DFT results

Li₄Tl [I4/m] by r²SCAN => volume per atom 19 Å³ per atom
Mg2BeAsN [P4/mmm] by r²SCAN => volume per atom 13 Å³ per atom
Li2TiS3 [Fddd] by r²SCAN => electronic part of the relative permittivity at the r²SCAN level 9.25
Mo₃Si₃Ti₂ [P1] by r2SCAN+rVV10 => K0 217 GPa, G-modulus 127 GPa, modulus of elasticity in tension 319 GPa
BHf [Cmcm] by GGA-PBEsol => logarithmic average phonon frequency ω_log 24.6 meV, London penetration depth λL in the clean limit 46 nm, intrinsic coherence length ξ0 3131 nm, λ × mean-squared phonon energy 484 meV²
FIRa [P4/nmm] by HSE => computed minimum vertical gap between the valence and conduction bands 5.24 eV
Cu2TeS3 [Cc] by r2SCAN+rVV10 => net magnetization 0.0 μB per atom
Cs₃O₈Ta [I-42m] by r²SCAN => high-frequency dielectric constant 2.76, lowest Γ-point optical vibrational wavenumber 40 cm⁻¹, ω_max(Γ) with LO–TO splitting 898 cm⁻¹
Ge6HBr5 [P3m1] by r²SCAN => minimum energy separation to the next conduction band for states near the CBM 0.05 eV, minimum energy spacing between the highest and second-highest valence bands near the band edge 0.00 eV, energy separation between the CBM and the opposite-spin conduction band edge 0.00 eV, energy separation between the VBM and the opposite-spin valence band edge 0.00 eV, mean in-plane me* (r²SCAN) 0.11 mₑ
Rh₅Y [P6/mmm] by GGA-PBEsol => formation energy -0.3 eV/atom
LiZn₁₂ [I4/mmm] by r²SCAN => volume per atom 15 Å³ per atom
K₂O₆TiU [Fm-3m] by r2SCAN, of the electrons alone, at long wavelengths => RI 2.369, optical birefringence 0.000
Br₂ClLi₃ [P-3m1] by r2SCAN, Reuss's bound at 300 K => bulk modulus in the Reuss approximation at T = 300 K from the r2SCAN meta-GGA 24 GPa
GaS₃Zr [P3m1] by r2SCAN+rVV10 => net magnetization 0.0 μB per atom
B₇Cl₁₂Dy₄N₇ [P3] by HSE (remark: 4f levels left out) => computed minimum vertical gap between the valence and conduction bands 3.73 eV
anatase-type O₂Zr [I4₁/amd], temperature: 300 by GGA-PBEsol => phonon thermal conductivity κph in the best heat-conducting direction at 300 K (Boltzmann transport, PBEsol functional) 12.87 W/(m K), PBEsol lattice thermal conductivity along the least conductive direction at 300 K 5.60 W/(m K), lattice thermal conductivity anisotropy κ_max/κ_min at 300 K (PBEsol, BTE) 2.28, average κL at 300 K without isotope scattering (PBEsol, phonon BTE) 10.55 W/(m K), average phonon linewidth-to-frequency ratio at 300 K from the Boltzmann transport equation with PBEsol 2.6 %, thermal-conductivity-weighted median phonon mean free path Λ50 at 300 K (Boltzmann transport, PBEsol) 16.0 nm
Zr6RhBi2 [P-62m] by phonons alone in r2SCAN, at 300 K => electron mean free path λ at 300 K (r2SCAN) 3.6 nm
SnTeZr [P4/nmm] by r²SCAN => minimum over directions of the r2SCAN phonon-limited resistivity ρ at 300 K 26.59 micro-ohm cm
BaS₃Te [P2₁/m] by r2SCAN with independent particles and HSE06's gap, at long wavelengths => independent-particle birefringence Δn in the long-wavelength limit 0.357, static refractive index in the independent-particle approximation 2.37
KNa2B3O6 [C2/c] by r²SCAN => volume per atom 12 Å³ per atom
BCNiYb [P4/nmm] by r²SCAN => theoretical density 9.05 g/cm³, energy relative to competing phases 24 meV per atom, atomization energy per atom 5.57 eV/atom, electronic density of states at the Fermi level N(EF) 0.85 per eV per atom
Ba2H2BrF [P3m1] by r2SCAN+rVV10 => formation energy -2.1 eV/atom
Al₂BiTe₂ [P-3m1] by HSE => computed bandgap energy 0.5 eV
Zr6CoAs2 [P-62m] by r²SCAN => formation energy -0.8 eV/atom
CdIBr [Pmmn] by r2SCAN+rVV10 => formation energy -0.8 eV/atom
AsCdS₃ [C2/m] by r2SCAN+rVV10 => static k value 11
Br₅Pb₂Rb [I4/mcm] by r2SCAN+rVV10 => theoretical density 5.88 g/cm³, energy relative to competing phases -22 meV per atom, atomization energy per atom 3.13 eV/atom
CaFeLiSb₂ [P2₁/c] by r²SCAN => formation energy -0.6 eV/atom
InO₈P₂Ta [P2₁/c] by r²SCAN => formation energy -2.5 eV/atom
Cs₂F₆Pt [P-3m1] by r²SCAN => computed minimum vertical gap between the valence and conduction bands 3.29 eV
IrRbSn₂ [Cmcm] by r²SCAN => net magnetization 0.0 μB per atom
CoCsK₂O₄ [I-42m] by r2SCAN+U => net magnetization 0.0 μB per atom